Task: estimate the DFT (r2SCAN) result for Hf3O8Pb [Immm, No. 71] ((001) plane strained biaxially by -1%).
Answer: longest Hf bond length in the first coordination shell 2.085 angstrom and strain perpendicular to the (001) plane 0.401 %

Q: What does r²SCAN+D3(BJ) give for hafnium triselenide [P2_1/m, No. 11] (+0.75% uniaxial deformation along [010])?
A: The longest Hf bond length in the first coordination shell is 2.872 angstrom and the strain averaged over the two transverse directions is -0.144 %.